| compound | space group | case | theory | remark | result |
|---|---|---|---|---|---|
| single interstitial Ca atom in a-HfO₂ | - | q = +2, EF = Eg/2 above the VBM, average of the lowest-energy sites of all cells | PBEsol on r2SCAN geometries | not checked against measurements; a learned potential made the glass; this method may prefer other sites | E_sol (ref. bulk Ca) -3.96 eV; solution energy relative to a free Ca atom -6.06 eV |
| TiTaN2 | I41/amd | Nb on Ti's site, an ordered alloy | optB86b-vdW on r2SCAN geometries | not checked against measurements | solution energy of Nb relative to bulk Nb and bulk Ti 1.86 eV |
| HfN | Fm-3m | Bi on N's site | RPBE on r2SCAN geometries | not checked against measurements | E_sol(Bi) vs. bulk Bi and N₂ 11.30 eV |
| single interstitial Ag atom in a-La₂O₃ | - | q = -1, EF = Eg/2 above the VBM, average of the lowest-energy sites of all cells | r2SCAN+rVV10 on r2SCAN geometries | not checked against measurements; a learned potential made the glass; the glass settled further in some cells | E_sol (ref. bulk Ag) 1.59 eV; solution energy relative to a free Ag atom -1.58 eV |
| hexagonal palladium silicide | P6̄2m | Ge on the Pd site, energetically preferred site among the inequivalent ones | PBEsol on r2SCAN geometries | not checked against measurements | solution energy of Ge relative to bulk Ge and bulk Pd 1.71 eV |
| Mo3Al | Pm-3n | Pd on Al's site, rich limits set by the pure elements or spontaneous vacancies, ignoring other compounds | RPBE on r2SCAN geometries | not checked against measurements | solution energy of Pd under Mo-rich conditions, relative to bulk Pd 0.38 eV; solution energy of Pd under Al-rich conditions, relative to bulk Pd 1.31 eV |
| single interstitial Mo atom in a-GeS₂ | - | q = +3, EF = Eg/2 above the VBM, average of the lowest-energy sites of all cells | HSE06 on r2SCAN geometries | not checked against measurements; a learned potential made the glass; the guest binds to a flaw of the glass in some cells; this method may prefer other sites | solution energy relative to a free Mo atom -2.94 eV |
| an extra Sr atom in amorphous sp²-bonded BN | - | charge +2, Fermi level at mid-gap, mean over cells' lowest sites | PBEsol on r2SCAN geometries | not checked against measurements; the glass is a bond-switching model; the glass settled further in some cells | E_sol (ref. bulk Sr) -2.59 eV; solution energy relative to a free Sr atom -4.40 eV |
| hexagonal tantalum nitride | P6̄2m | vanadium interstitial | RPBE on r2SCAN geometries | not checked against measurements; may not be converged with the cell's size | solution energy of V relative to bulk V 7.59 eV |
| amorphous Ta2O5 | - | one Kr atom, at one cell's lowest site, centred 3.22 Å from the nearest atom of the undisturbed glass, closest contact Kr to O 3.25 Å | rev-vdW-DF2 on r2SCAN+rVV10 geometries | not checked against measurements; a learned potential made the glass | binding energy of the dissolved species in the host (free gas as zero, negative if bound) -0.28 eV |
| hexagonal tungsten carbide | P6̄m2 | Sb on the C site | RPBE on r2SCAN geometries | not checked against measurements | solution energy of Sb relative to bulk Sb and diamond 8.65 eV |
| trigonal divanadium nitride | P3̄1m | Rh interstitial | optB86b-vdW on r2SCAN geometries | not checked against measurements | solution energy of Rh relative to bulk Rh 4.29 eV |
| hexagonal titanium silicon carbide | P6₃/mmc | Zn on the Si site | optB86b-vdW on r2SCAN geometries | not checked against measurements | solution energy of Zn relative to bulk Zn and bulk Si 0.75 eV |
| a-Na₂Si₂O₅ | - | one N2 molecule, most favorable site in one cell, center to nearest glass atom 2.92 Å before insertion, shortest contact after insertion 2.46 Å for N–Na | PBE0-D3(BJ) on r2SCAN+rVV10 geometries | not checked against measurements; a learned potential made the glass; bonds of the glass change | binding energy of the dissolved species in the host (free gas as zero, negative if bound) -0.29 eV |
| Ti2AlN | P63/mmc | Cl trapped at a vacancy of Al, Cl next to 3 Ti, including the vacancy's formation, Cl taken from HCl with release of H2, removed Al referred to the pure element | r2SCAN+rVV10 on rescaled r2SCAN geometries | not checked against measurements | heat of solution without zero-point correction 2.36 eV; solution energy including r2SCAN zero-point energy 2.35 eV |
| orthorhombic dimolybdenum carbide | Pbcn | In on the Mo site | r2SCAN meta-GGA | not checked against measurements | solution energy of In relative to bulk In and bulk Mo 2.60 eV |